First-principles data

La2CoRh4P3 (space group #115); r²SCAN + SOC; magnetocrystalline anisotropy energy per unit volume: -0.24 MJ/m³; MCA energy: -0.25 meV per magnetic atom
Ta3Fe8Al (space group #156); r²SCAN + SOC; magnetocrystalline anisotropy energy per unit volume: 1.41 MJ/m³; MCA energy: 0.17 meV per magnetic atom; anisotropy field: 3.1 T; magnetic hardness parameter √(K/(μ₀M_s²)): 1.15; BH_max limit: 267 kJ/m³
Zr2VPd9 (space group #123); r²SCAN + SOC; magnetocrystalline anisotropy energy per unit volume: -0.013 MJ/m³; MCA energy: -0.015 meV per magnetic atom
Sc2CoP (space group #38); r²SCAN + SOC; magnetocrystalline anisotropy energy per unit volume: 0.12 MJ/m³; MCA energy: 0.050 meV per magnetic atom
Nb6MoFe (space group #139); r²SCAN + SOC; magnetocrystalline anisotropy energy per unit volume: 0.018 MJ/m³; MCA energy: 0.015 meV per magnetic atom
Y3Mn2N6 (space group #139); r²SCAN + SOC; magnetocrystalline anisotropy energy per unit volume: 0.094 MJ/m³; MCA energy: 0.039 meV per magnetic atom
Ca2Mn2Si2C (space group #12); r²SCAN + SOC; magnetocrystalline anisotropy energy per unit volume: 0.027 MJ/m³; MCA energy: 0.010 meV per magnetic atom
VNi6Rh (space group #38); r²SCAN + SOC; magnetocrystalline anisotropy energy per unit volume: 0.038 MJ/m³; MCA energy: 0.0030 meV per magnetic atom
SrFeRuGe2 (space group #119); r²SCAN + SOC; magnetocrystalline anisotropy energy per unit volume: 0.54 MJ/m³; MCA energy: 0.31 meV per magnetic atom; anisotropy field: 4.5 T; magnetic hardness parameter √(K/(μ₀M_s²)): 2.74; BH_max limit: 18 kJ/m³
MnFeCo14 (space group #65); r²SCAN + SOC; magnetocrystalline anisotropy energy per unit volume: 0.27 MJ/m³; MCA energy: 0.019 meV per magnetic atom; anisotropy field: 0.31 T; magnetic hardness parameter √(K/(μ₀M_s²)): 0.27; BH_max limit: 460 kJ/m³
LaZrNi10 (space group #47); r²SCAN + SOC; magnetocrystalline anisotropy energy per unit volume: 0.094 MJ/m³; MCA energy: 0.0093 meV per magnetic atom; anisotropy field: 0.97 T; magnetic hardness parameter √(K/(μ₀M_s²)): 1.41; BH_max limit: 12 kJ/m³
MnTaS4 (space group #10); r²SCAN + SOC; magnetocrystalline anisotropy energy per unit volume: 0.034 MJ/m³; MCA energy: 0.025 meV per magnetic atom; anisotropy field: 0.23 T; magnetic hardness parameter √(K/(μ₀M_s²)): 0.55; BH_max limit: 29 kJ/m³
V2Ir3Pt (space group #65); r²SCAN + SOC; magnetocrystalline anisotropy energy per unit volume: 2.41 MJ/m³; MCA energy: 0.63 meV per magnetic atom; anisotropy field: 29 T; magnetic hardness parameter √(K/(μ₀M_s²)): 8.42; BH_max limit: 9 kJ/m³
SrNi2Pt3 (space group P6/mmm); r²SCAN + SOC; magnetocrystalline anisotropy energy per unit volume: -2.90 MJ/m³; MCA energy: -0.92 meV per magnetic atom
VCoNi (space group #63); r²SCAN + SOC; magnetocrystalline anisotropy energy per unit volume: 0.041 MJ/m³; MCA energy: 0.0087 meV per magnetic atom
Mn5Ga3 (space group #65); r²SCAN + SOC; magnetocrystalline anisotropy energy per unit volume: 0.15 MJ/m³; MCA energy: 0.022 meV per magnetic atom
MnP2O7 (space group #2); r²SCAN + SOC; magnetocrystalline anisotropy energy per unit volume: 0.031 MJ/m³; MCA energy: 0.024 meV per magnetic atom
FeCo14Zn (space group #38); r²SCAN + SOC; magnetocrystalline anisotropy energy per unit volume: 0.13 MJ/m³; MCA energy: 0.0092 meV per magnetic atom; anisotropy field: 0.17 T; magnetic hardness parameter √(K/(μ₀M_s²)): 0.22; BH_max limit: 229 kJ/m³
Nb3Co4B7 (space group #63); r²SCAN + SOC; magnetocrystalline anisotropy energy per unit volume: 0.038 MJ/m³; MCA energy: 0.010 meV per magnetic atom
Na2CeVO4 (space group P2/m); r²SCAN + SOC; magnetocrystalline anisotropy energy per unit volume: 0.53 MJ/m³; MCA energy: 0.34 meV per magnetic atom
Sc4Co2In5 (space group #10); r²SCAN + SOC; magnetocrystalline anisotropy energy per unit volume: 0.038 MJ/m³; MCA energy: 0.027 meV per magnetic atom
CoRuRh2Ir4 (space group #10); r²SCAN + SOC; magnetocrystalline anisotropy energy per unit volume: 1.28 MJ/m³; MCA energy: 0.87 meV per magnetic atom
Co2NiGa4 (space group #139); r²SCAN + SOC; magnetocrystalline anisotropy energy per unit volume: -0.45 MJ/m³; MCA energy: -0.13 meV per magnetic atom
Ti2Mn3Ge (space group #194); r²SCAN + SOC; magnetocrystalline anisotropy energy per unit volume: 0.17 MJ/m³; MCA energy: 0.031 meV per magnetic atom